Calculated properties

r2SCAN gives Pd2Ag5Au2 (P-1) a DOS at E_F with SOC of 0.28 per eV per atom.
r2SCAN predicts that Sc4Ir3Al16 (P4/mmm) has an interband ε_2 at 3 eV of 16 and an interband ε_2 at 5 eV of 9.9.